Computed values

Mg$_4$P$_6$N$_{12}$Se (space group I$\bar{4}$3m), valence-band holes
functional: HSE06 + spin-orbit coupling
Seebeck coefficient at 600 K and a carrier concentration of 1e+18 cm⁻³: 792 uV/K
Seebeck coefficient at 600 K and a carrier concentration of 1e+19 cm⁻³: 594 uV/K
Seebeck coefficient at 600 K and a carrier concentration of 1e+20 cm⁻³: 397 uV/K
Seebeck coefficient at 600 K and a carrier concentration of 1e+21 cm⁻³: 210 uV/K

alpha-titanium nitride bromide (space group Pmmn)
functional: r²SCAN+rVV10
RMS atomic displacement (Ti, a axis, 298 K): 0.070 Å
u$_{rms}$(Ti) along b at 298 K: 0.067 Å
rms displacement of Ti along c at 298 K: 0.101 Å
RMS atomic displacement (N, a axis, 298 K): 0.070 Å
u$_{rms}$(N) along b at 298 K: 0.062 Å
rms displacement of N along c at 298 K: 0.111 Å

monoclinic rubidium dihydrogen phosphate (space group P2$_1$/m), mobile electrons
functional: r²SCAN + spin-orbit coupling
maximum power factor divided by relaxation time at room temperature: 2.9 ×10¹⁰ W/(m K² s)
maximum power factor divided by relaxation time at 600 K: 8.2 ×10¹⁰ W/(m K² s)
maximum power factor divided by relaxation time at 900 K: 15 ×10¹⁰ W/(m K² s)

Sr$_2$CuSi$_2$O$_7$ (space group P$\bar{4}$2$_1$m)
functional: r2SCAN meta-GGA
Sr phonon band center: 126 1/cm
Cu phonon band center: 179 1/cm
Si phonon band center: 587 1/cm
O phonon band center: 467 1/cm

LuAgSi (space group P$\bar{6}$2m), inner-shell 3d5/2 electrons of Ag atoms
functional: HSE06 hybrid DFT
Fermi-referenced E$_B$: 366.96 eV

NbS$_2$F$_2$ (space group P$\bar{1}$), 300 K
functional: r²SCAN+rVV10
wavenumber below which modes carry 50% of the heat in a polycrystal with 100 nm grains: 75 1/cm
wavenumber below which modes carry 90% of the heat in a polycrystal with 100 nm grains: 168 1/cm

NiAlCr4S8 (space group F-43m)
functional: r2SCAN meta-GGA
vibrational contribution to the free energy at 50 K: 49 meV per atom
vibrational contribution to the free energy at 100 K: 47 meV per atom
vibrational contribution to the free energy at 200 K: 37 meV per atom
vibrational contribution to the free energy at 298 K: 17 meV per atom
vibrational contribution to the free energy at 600 K: -83 meV per atom
vibrational contribution to the free energy at 1000 K: -273 meV per atom

SnNbO4 (space group Cm)
functional: r2SCAN meta-GGA
d$_{NN}$(Nb–O): 1.89 Å
d$_{NN}$(Sn–O): 1.98 Å

Y$_2$NCl$_3$ (space group Pbcn)
functional: r2SCAN meta-GGA
RMS atomic displacement (Y, a axis, 298 K): 0.082 Å
u$_{rms}$(Y) along b at 298 K: 0.086 Å
rms displacement of Y along c at 298 K: 0.085 Å
RMS atomic displacement (N, a axis, 298 K): 0.084 Å
u$_{rms}$(N) along b at 298 K: 0.090 Å
rms displacement of N along c at 298 K: 0.080 Å

Sr$_6$Si$_2$NF (space group Fm$\bar{3}$m)
functional: r²SCAN+rVV10
remark: has imaginary modes; may be too low, without LO-TO splitting
high-frequency edge of the phonon DOS: 437 1/cm

hexagonal Li2O2 (space group P63/mmc)
functional: r2SCAN meta-GGA
rms vibrational amplitude of lithium along a single axis at T = 0 K: 0.082 Å
rms vibrational amplitude of oxygen along a single axis at T = 0 K: 0.059 Å

Ba2MnS3 (space group Pnma), at 600 K
functional: r²SCAN+rVV10
lattice thermal conductivity: 1.3 W/(m K)
monoisotopic lattice thermal conductivity: 1.3 W/(m K)
lattice thermal conductivity at a grain size of 100 nm: 1.0 W/(m K)
phonon thermal diffusivity: 0.83 mm²/s
volumetric heat capacity at constant volume: 1.52 MJ/(m³ K)
heat-capacity-weighted phonon–phonon linewidth in per cent of frequency: 3.6